crystal  symmetry  system  functional  remark  result
tetragonal lead telluride (PbTe3)  P4/mmm  -  WC  doubtful  electronic DOS in a window of about ±0.2 eV centered on the Fermi energy 0.454 states/eV per atom; Fermi velocity averaged over the Fermi surface 10.07 10⁵ m/s
rhombohedral titanium vanadium carbide (TiV5C3)  R3  -  r²SCAN  -  electronic DOS in a window of about ±0.2 eV centered on the Fermi energy 0.678 states/eV per atom
ReNi8  I4/mmm  -  r²SCAN  -  electronic DOS in a window of about ±0.2 eV centered on the Fermi energy 1.197 states/eV per atom
Ge2S2SeTe  P3m1  -  LDA  -  electronic DOS in a window of about ±0.2 eV centered on the Fermi energy 0.402 states/eV per atom
cubic intermetallic Pt2CuZn  Fm-3m  -  PBEsol  -  electronic DOS in a window of about ±0.2 eV centered on the Fermi energy 0.172 states/eV per atom; Fermi velocity averaged over the Fermi surface 9.819 10⁵ m/s; Drude ħω_p (rms average over x, y and z) 5.777 eV; direction-averaged resistivity scaling figure of merit (ρ_0λ) 14.91 10⁻¹⁶ Ω m²
tetragonal intermetallic Y3Ru2Au  P4/mmm  +3% uniaxial strain along [100]  r2SCAN+rVV10  -  electronic DOS in a window of about ±0.2 eV centered on the Fermi energy 0.486 states/eV per atom; uniaxial stress (tension positive) 3.686 GPa
tetragonal intermetallic Pt5Cu4  I4/mmm  -  r²SCAN  -  electronic DOS in a window of about ±0.2 eV centered on the Fermi energy 0.843 states/eV per atom
cubic potassium niobium ruthenium oxide (K2NbRuO6)  Fm-3m  -  SCAN  -  electronic DOS in a window of about ±0.2 eV centered on the Fermi energy 0.545 states/eV per atom
tetragonal molybdenum silicide (MoSi2)  P4/mmm  on the lattice of FeSi2  HSE06  -  electronic DOS in a window of about ±0.2 eV centered on the Fermi energy 0.416 states/eV per atom; Fermi velocity averaged over the Fermi surface 5.101 10⁵ m/s
orthorhombic intermetallic Zr2AuZn  Cmmm  -  rev-vdW-DF2  -  electronic DOS in a window of about ±0.2 eV centered on the Fermi energy 0.884 states/eV per atom; Fermi velocity averaged over the Fermi surface 4.620 10⁵ m/s
AlB4N4P  R3m  -  rev-vdW-DF2  -  electronic DOS in a window of about ±0.2 eV centered on the Fermi energy 0.022 states/eV per atom
monoclinic titanium molybdenum carbide (Ti2MoC)  C2/m  -  optB88-vdW  -  electronic DOS in a window of about ±0.2 eV centered on the Fermi energy 0.702 states/eV per atom; Fermi velocity averaged over the Fermi surface 3.199 10⁵ m/s
ZrTa2TiB4  Pmm2  -  WC  -  electronic DOS in a window of about ±0.2 eV centered on the Fermi energy 0.383 states/eV per atom
tetragonal intermetallic Co5Ni  P4/mmm  -  r2SCAN-L  -  electronic DOS in a window of about ±0.2 eV centered on the Fermi energy 1.066 states/eV per atom; spin polarisation in the vicinity of the Fermi level -74.26 %; maximum local spin moment 1.762 μ_B
cubic intermetallic HfAu2Al  Fm-3m  -  PBEsol  -  electronic DOS in a window of about ±0.2 eV centered on the Fermi energy 0.299 states/eV per atom; Fermi velocity averaged over the Fermi surface 8.105 10⁵ m/s; Drude ħω_p (rms average over x, y and z) 5.743 eV; direction-averaged resistivity scaling figure of merit (ρ_0λ) 13.45 10⁻¹⁶ Ω m²
trigonal hafnium zirconium niobium telluride (HfZrNbTe6)  P3m1  +1.6% biaxial strain in the (0001) plane  r2SCAN+SOC  -  electronic DOS in a window of about ±0.2 eV centered on the Fermi energy 0.425 states/eV per atom